r2SCAN+D3(BJ) predicts that C14H8Se2 (P21/c) (remark: doubtful: two programs disagree under rVV10) has a mean electron mass of 2.16 electron masses.